First-principles data

Compound & Space group & Theory & r²SCAN bandgap excluding SOC [eV] & measured \\
\hline
WMoTe4 & P-6m2 & r2SCAN meta-GGA & 0.93 & - \\
K$_{2}$NaH$_{2}$IO$_{6}$·4H$_{2}$O & P$\bar{1}$ & r2SCAN meta-GGA & 3.55 & - \\
(C$_{4}$H$_{4}$N$_{2}$)(C$_{4}$H$_{4}$O$_{4}$) & P$\bar{1}$ & r2SCAN meta-GGA & 3.20 & - \\
Cd2 O6 Pa1 Sc1 & R3 & r2SCAN meta-GGA & 3.16 & - \\
LiPbAcS3 & P21/m & r2SCAN meta-GGA & 2.37 & - \\
Nb(S$_{2}$)(P$_{2}$S$_{6}$) & Cmce & r2SCAN meta-GGA & 1.56 & - \\
C15H14ClN & Cc & r2SCAN meta-GGA & 2.65 & - \\
ordered Mg$_{0.5}$Hg$_{0.5}$Se & R3m & r2SCAN meta-GGA & 0.67 & - \\
K$_{2}$PtO$_{2}$ & Immm & r2SCAN meta-GGA & 2.15 & - \\
Li$_{2}$TlLaBr$_{6}$ & R3 & r2SCAN meta-GGA & 3.52 & - \\
ZrP$_{2}$Se$_{6}$ & P4$_{2}$/m & r2SCAN meta-GGA & 1.28 & - \\
ordered Mg$_{0.5}$Cd$_{0.5}$Te & Pmc2$_{1}$ & r2SCAN meta-GGA & 2.12 & - \\
LiGaHfCl$_{6}$ & P$\bar{3}$1c & r2SCAN meta-GGA & 2.86 & - \\
C$_{7}$H$_{16}$ClNO$_{4}$ & P2$_{1}$ & r2SCAN meta-GGA & 6.12 & - \\
C$_{31}$H$_{16}$BF$_{13}$N$_{2}$ & P1 & r2SCAN meta-GGA & 1.62 & - \\
Ca$_{3}$P$_{4}$O$_{13}$ & C2/c & r2SCAN meta-GGA & 6.10 & - \\
RbAgYBr$_{5}$ & C2/c & r2SCAN meta-GGA & 3.42 & - \\
RbPbBr$_{3}$ & Cmcm & r2SCAN meta-GGA & 3.17 & - \\
Cs3AuTe2 & R-3c & r2SCAN meta-GGA & 2.34 & - \\
MgGeP2 & P-4m2 & r2SCAN meta-GGA & 0.57 & MgGeP2 (sphalerite, F-43m): band gap 2.0 eV \\
AcBeAlO4 & I-4 & r2SCAN meta-GGA & 4.70 & - \\
half-Heusler ThNiSn & - & r2SCAN meta-GGA & 0.45 & - \\
K$_{2}$PbCr$_{2}$O$_{8}$ & R$\bar{3}$m & r2SCAN meta-GGA & 2.65 & - \\
C$_{13}$H$_{19}$ClO$_{3}$ & P2$_{1}$ & r2SCAN meta-GGA & 3.58 & - \\
Rb$_{2}$SiBr$_{6}$ & Fm$\bar{3}$m & r2SCAN meta-GGA & 1.84 & - \\
In7AlAs8 & F-43m & r2SCAN meta-GGA & 0.43 & - \\
Ag$_{4}$TiS$_{5}$ & I4 & r2SCAN meta-GGA & 0.19 & - \\
AgSn$_{2}$BrCl$_{4}$ & C2/m & r2SCAN meta-GGA & 2.77 & - \\
Cu$_{2}$MgBr$_{4}$ & I$\bar{4}$2m & r2SCAN meta-GGA & 1.94 & - \\
Hg(OH)F & P212121 & r2SCAN meta-GGA & 1.72 & - \\
ordered Sr$_{0.5}$Ca$_{0.5}$TiGeO$_{5}$ & P2$_{1}$ & r2SCAN meta-GGA & 3.32 & - \\
KTP-type RbSnO(AsO$_{4}$) & - & r2SCAN meta-GGA & 3.09 & - \\